Crystal  Symmetry  System  Functional  Calculated band gap [eV]
barium strontium tungsten oxide (Ba2SrWO6)  C2/m, no. 12  (010)-oriented surface, film thickness 9.0 Å  r2SCAN  2.79
Rh2AsBi  P21/c  (100) surface, 7.6 Å film  HSE06  0.00
MgZn2S2Te  Imm2, no. 44  (010)-oriented surface, film thickness 10.2 Å  GLLB-SC  2.41
Ni-Ag-In compound Ni2AgIn2  -  (11-20)-oriented slab, ~9 Å thick  HSE06  0.00
La-Pd-Zn-Ga compound LaPdZnGa2  I-4m2, no. 119  (100)-oriented surface, film thickness 6.5 Å  HSE12s  0.00
Ta-Nb-Al compound TaNb2Al9  C2/m, no. 12  (100)-oriented surface, film thickness 12.8 Å  LDA  0.00
Ta-Ni-Zn compound Ta2Ni3Zn  P63/mmc, no. 194  (10-10)-oriented surface, film thickness 12.6 Å  HSEsol  0.00
Co-Cu-Al compound Co4CuAl5  C2/m, no. 12  -  PBEsol  0.00
Zr-Au compound ZrAu3  Pmmn, no. 59  (100)-oriented surface, film thickness 4.8 Å  HSE06  0.00
lead manganese bromide (PbMn2Br6)  C2/m, no. 12  2D slab, 2-layer stack  HISS  4.21
Rb2LiCoCl6  P-3m1  (11-20) surface, 6.8 Å film  r2SCAN  1.98
Y3Ag2Al  P-3m1  (10-10) surface, 13.1 Å film  HSE06  0.00
indium aluminum arsenide (In3AlAs4)  Amm2, no. 38  -  HSE06  0.72
hafnium titanium antimonide (HfTi2Sb)  -  (001)-oriented slab, ca. 8 Å thick, in the ordered crystal's own setting, outermost Ti sites occupied by Ta  HISS  0.00
V2Pt3Zn  P4/mmm  (101) surface, 10.6 Å film  SOGGA  0.00
Na2CuF4  P21/c  (010) surface, 4.6 Å film  PBEsol  1.20